Compound, Space group, Theory, Heat of formation [eV atom⁻¹]
monoclinic KB2F7, C2, PBE, -2.9